Computed values

r2SCAN+rVV10 predicts that a neutral B interstitial in Ca3AuIn3Ge2 [P31m] (27-atom cell) has a density of states within about 0.4 eV of the Fermi level of 0.290 states/eV per atom.
HSEsol predicts that the (11-20) face of BaCa2Br6 [#162] (14.7 Å film) has an electron affinity of 2.37 eV.
r²SCAN gives a neutral Ir antisite on the Zn site (Ir(Zn)) in Ir7Zn [#225] (32-atom cell) (remark: doubtful) a density of states within about 0.4 eV of the Fermi level of 0.803 states/eV per atom.
optPBE-vdW predicts that Rb substituting for Ba in BaPt2In [P63/mmc] (1 in 8) has a density of states within about 0.4 eV of the Fermi level of 0.407 states/eV per atom.
rev-vdW-DF2 predicts that the (010) surface of Ca2PtAu [Amm2] (5.8 Å film) (remark: doubtful: it includes the strain energy of another functional's geometry) has a surface energy of 1.10 J/m².
SevenNet-l3i5 (machine-learned potential) predicts that Mg2SnO4 (magnesium orthostannate) [#55] has a volume of 11.5 Å³ per atom.
GGA-PBEsol predicts that a (101) film of Ta3WRu2 (about 9 Å thick ({310} on the underlying cubic axes), with Co for the outermost Ru) has a net magnetic moment of 0.04 μB per atom.
TASK gives an As substitutional on O (As(O)) (site 2 of 3) in Y4S3O4 [#38] (1 in 12) a net spin moment of the cell of 1 μB and a largest spin moment on one atom of 0.391 μB.
GGA-PBEsol gives an Au substitutional on Pd (Au(Pd)) in PdNi7 [#225] (1 in 4) a lattice constant a of 7.073 Å, a mean distance from the doped site to its 12 nearest neighbours of 2.522 Å and a change in volume per atom of 0.683 %.
CAM-B3LYP gives Fe substituting for Si (site 2 of 2) in SiO2 [Ibam] (1 in 12) (remark: doubtful) a calculated widest gap near the Fermi level of 5.100 eV. As measured, undoped SiO2 (phase not stated) has a band gap of 9.0 eV (300 K).
HSE predicts that a Ni substitutional on Si (Ni(Si)) (site 2 of 3) in Mg9Si5 [#176] (1 in 10) has a substitution energy of 0.68 eV.
GGA-PBEsol gives SrNi4In2 [#140] a density of states within about 0.4 eV of the Fermi level of 0.897 states/eV per atom.
AM05 predicts that an Au substitutional on Pt (Au(Pt)) (site 1 of 3) in La2Pt4Al3Si [#115] (1 in 16) has a density of states within about 0.4 eV of the Fermi level of 0.602 states/eV per atom.
BEEF-vdW predicts that a Pb substitutional on Al (Pb(Al)) (site 4 of 7) in WAl4 [#8] (1 in 24) has a density of states within about 0.4 eV of the Fermi level of 0.272 states/eV per atom.
HSE predicts that a Pt substitutional on Ru (Pt(Ru)) in Ru2Co3Cu5 [#187] (25% Pt) has a density of states within about 0.4 eV of the Fermi level of 0.376 states/eV per atom, a spin polarisation near the Fermi level of -18.84 %, a net spin moment of the cell of 15.47 μB and a largest spin moment on one atom of 2.167 μB.
mBEEF predicts that PtSnNb2S8 [Pm] has a density of states within about 0.4 eV of the Fermi level of 0.311 states/eV per atom.
r2SCAN+D3(BJ)-ATM predicts that the (110) face of Cd2OSe [#36] (10.8 Å film) (remark: doubtful: the cells may differ in a second way, such as a distortion that only some of them made, so their differences needn't come from the stated change) has an electron affinity of 4.76 eV.
r²SCAN predicts that a Sn substitutional on Bi (Sn(Bi)) in La3CoBi [#140] (1 in 6) has a substitution energy of 0.27 eV.
r2SCAN+D3(BJ) predicts that the (110) face of Au3InSb2 [#139] (8.4 Å film) has a surface energy of 0.65 J/m².
r²SCAN gives an In substitutional on Pd (In(Pd)) in SrPdZnGe2 [#119] (1 in 5) a density of states within about 0.4 eV of the Fermi level of 0.277 states/eV per atom.
r²SCAN predicts that the (111) face of Li2PtH6 (lithium hexahydridoplatinate(IV)) [#225] (15.3 Å film) has an ionization potential of 6.46 eV.
r2SCAN+D4 gives CsK11Ga12H12 [#12] (close pair) (remark: doubtful: it includes the strain energy of another functional's geometry) an interaction energy of the pair (negative for attraction) of -0.012 eV.
r²SCAN gives NaLi3Au4Br8 [#166] a mean electron effective mass of 0.43 electron masses.
rev-vdW-DF2 gives SnAsSe3 [R3m] a volume of 24.5 Å³ per atom.
GGA-PBEsol predicts that MgZn2HgSeTe3 [#6] has a calculated band gap of 0.64 eV.
HSE predicts that a Sb substitutional on Bi (Sb(Bi)) in Bi2O2Te (bismuth oxytelluride) [#139] (25% Sb) has a calculated widest gap near the Fermi level of 0.426 eV and a calculated gap between filled and empty levels of 0.426 eV.
HSE gives the (101) face of HfTa4Nb5 [#123] (12.9 Å film) a density of states within about 0.2 eV of the Fermi level of 0.915 states/eV per atom.
r²SCAN gives the (311) face of purple plague (AuAl2) [#225] (16.3 Å film) a surface energy of 1.64 J/m².
GGA-PBEsol gives a neutral Co vacancy (12-fold site) in Co9B2Si4 [I-42m] (30-atom cell) a density of states within about 0.4 eV of the Fermi level of 0.829 states/eV per atom, a spin polarisation near the Fermi level of -10.09 %, a net spin moment of the cell of 4.126 μB and a largest spin moment on one atom of 0.443 μB.
r2SCAN+SOC predicts that the (11-20) face of CsICl6 [#166] (20.0 Å film) (remark: doubtful: it includes the strain energy of another functional's geometry) has a surface energy of 0.03 J/m².
optB88-vdW gives NbPt2 [#71] a density of states within about 0.4 eV of the Fermi level of 0.564 states/eV per atom.
GGA-PBEsol gives a neutral Pd vacancy defect (Vac(Pd)) (site 1 of 3) in Fe3Pd5 [#65] (32-atom cell) a density of states within about 0.4 eV of the Fermi level of 0.870 states/eV per atom, a spin polarisation near the Fermi level of -57.30 %, a net spin moment of the cell of 42.9 μB and a largest spin moment on one atom of 3.162 μB.